Calculated properties

According to HSE, LT-TiPtGe (+3.6% shear strain between [001] and [110]) has an avg. NN distance r_NN of 2.543 Å, a shortest Pt nearest-neighbour distance of 2.542 Å and a longest Pt–neighbour distance in the first coordination sphere of 2.594 Å. According to r²SCAN, Au1 S1 Sc2 (space group Cmcm) (on the lattice of Sc2CuS) has an avg. NN distance r_NN of 2.551 Å and an Au-site bond length averaged over the 9 nearest neighbours of 2.816 Å. According to GGA-PBEsol, Ba2MgSO6 (space group Fm-3m) (on the lattice of Sr2MgSO6) has an avg. NN distance r_NN of 1.918 Å and a Ba-site bond length averaged over the 12 nearest neighbours of 2.663 Å. At the HSE level, Li3 Nb1 S2 Se2 (space group Cmm2) (+1.6% biaxial strain in the (100) plane, other dimensions held) shows an avg. NN distance r_NN of 2.393 Å, a shortest Nb nearest-neighbour distance of 2.261 Å and a longest Nb–neighbour distance in the first coordination sphere of 2.390 Å. At the HSE level, rock salt CdS (-4.5% biaxial strain in the (110) plane, other dimensions held) shows an avg. NN distance r_NN of 2.607 Å, a shortest S nearest-neighbour distance of 2.607 Å and a longest S–neighbour distance in the first coordination sphere of 2.669 Å. According to r²SCAN, Au2Pb (space group Fd-3m) (-1.5% biaxial strain in the (001) plane, other dimensions held) has an avg. NN distance r_NN of 2.964 Å, a shortest Pb nearest-neighbour distance of 3.290 Å and a longest Pb–neighbour distance in the first coordination sphere of 3.449 Å. At the GGA-PBEsol level, ScCd3AlO6 (space group R3m) (on the lattice of ScZn3AlO6) shows an avg. NN distance r_NN of 1.922 Å and a Cd-site bond length averaged over the 4 nearest neighbours of 2.026 Å. According to r²SCAN, Cr2 N4 Nb1 W1 (space group P3m1) (+1.6% biaxial strain in the (0001) plane, other dimensions held) has an avg. NN distance r_NN of 1.933 Å, a shortest W nearest-neighbour distance of 1.996 Å and a longest W–neighbour distance in the first coordination sphere of 2.158 Å.